A neutral Se-on-W antisite (Se_W) in WMoSeTe3 (space group P3m1, no. 156) (calculated in a cell of 24 atoms) was studied in rev-vdW-DF2, where its mean outward shift of the defect site's first shell of neighbours equals 0.217 Å and its largest shift of a host atom equals 0.637 Å. A neutral O-site vacancy (V_O) (next to 1 Cd and 3 Ga) in MgCdInGa3O8 (space group R3m, no. 160) (calculated in a cell of 28 atoms) was studied in PBEsol, where its mean outward shift of the defect site's first shell of neighbours equals -0.099 Å and its largest shift of a host atom equals 0.462 Å. Within PBEsol, a neutral Ti-on-Ta antisite (Ti_Ta) in TiTa2N3 (space group I4/mmm, no. 139) (calculated in a cell of 30 atoms) is found to have a mean outward shift of the defect site's first shell of neighbours of -0.030 Å and a largest shift of a host atom of 0.052 Å. A neutral Sr-on-Al antisite (Sr_Al) (5-fold site) in SrGa2Al2 (space group Imm2, no. 44) (calculated in a cell of 25 atoms) was studied in PBEsol, where its mean outward shift of the defect site's first shell of neighbours equals 0.379 Å and its largest shift of a host atom equals 0.583 Å. Within PBEsol, a neutral Ba-site vacancy (V_Ba) in Li4BaP2 (space group I41/amd, no. 141) (calculated in a cell of 28 atoms) is found to have a mean outward shift of the defect site's first shell of neighbours of 0.007 Å and a largest shift of a host atom of 0.287 Å. A neutral Sc-on-Y antisite (Sc_Y) (site 2 of 3) in Y3Sc2AlN6 (space group P3m1, no. 156) (calculated in a cell of 36 atoms) was studied in r2SCAN, where its mean outward shift of the defect site's first shell of neighbours equals -0.068 Å and its largest shift of a host atom equals 0.072 Å. A neutral C-site vacancy (V_C) (site 2 of 5) in PbSi4C5 (space group R3m, no. 160) (calculated in a cell of 30 atoms) was studied in PBE, where its mean outward shift of the defect site's first shell of neighbours equals 0.017 Å and its largest shift of a host atom equals 0.263 Å. A neutral Fe-site vacancy (V_Fe) in FeCo2NiB2 (space group Cm, no. 8) (calculated in a cell of 36 atoms) was studied in PBEsol, where its mean outward shift of the defect site's first shell of neighbours equals -0.036 Å and its largest shift of a host atom equals 0.083 Å. Within PBEsol, a neutral S-site vacancy (V_S) in In2CS (space group R3m, no. 160) (calculated in a cell of 28 atoms) is found to have a mean outward shift of the defect site's first shell of neighbours of -0.161 Å and a largest shift of a host atom of 0.293 Å. Within PBEsol, a neutral Mo-site vacancy (V_Mo) in HfZrWMo3 (space group R3m, no. 160) (calculated in a cell of 24 atoms) is found to have a mean outward shift of the defect site's first shell of neighbours of -0.111 Å and a largest shift of a host atom of 0.128 Å. A neutral Na-site vacancy (V_Na) in Na2Au (space group I4/mcm, no. 140) (calculated in a cell of 24 atoms) was studied in PBEsol, where its mean outward shift of the defect site's first shell of neighbours equals -0.042 Å and its largest shift of a host atom equals 0.445 Å. A neutral P-site vacancy (V_P) in ZrCuSiP (space group P4/nmm, no. 129) (calculated in a cell of 32 atoms) was studied in PBEsol, where its mean outward shift of the defect site's first shell of neighbours equals -0.015 Å and its largest shift of a host atom equals 0.081 Å. Within PBEsol, a neutral O-site vacancy (V_O) in BaTaSbO6 (space group P312, no. 149) (calculated in a cell of 27 atoms) is found to have a mean outward shift of the defect site's first shell of neighbours of 0.104 Å and a largest shift of a host atom of 0.537 Å. Within PBEsol, a neutral Al-site vacancy (V_Al) in TlAlF4 (thallium tetrafluoroaluminate) (space group I4/mcm, no. 140) (calculated in a cell of 24 atoms) is found to have a mean outward shift of the defect site's first shell of neighbours of 0.176 Å and a largest shift of a host atom of 1.133 Å. A neutral O-site vacancy (V_O) (site 3 of 4) in MnZnO2 (space group P1, no. 1) (calculated in a cell of 32 atoms) was studied in PBE, where its mean outward shift of the defect site's first shell of neighbours equals -0.201 Å and its largest shift of a host atom equals 0.246 Å. Within PBEsol, a neutral La-site vacancy (V_La) in rhombohedral lanthanum gallate (space group R-3c, no. 167) (calculated in a cell of 30 atoms) is found to have a mean outward shift of the defect site's first shell of neighbours of 0.193 Å and a largest shift of a host atom of 0.193 Å.